crystal & functional & remark & dissociative adsorption energy E$_{ads}$,diss, referenced to the gas-phase molecule [eV] \\
\hline
one HF molecule on free-standing graphene with a trivacancy & r2SCAN+rVV10 & r2SCAN+rVV10 missed its lab check on the few such cases measured; bonds of the sheet break open; one such state, which may not be the lowest & -2.20 \\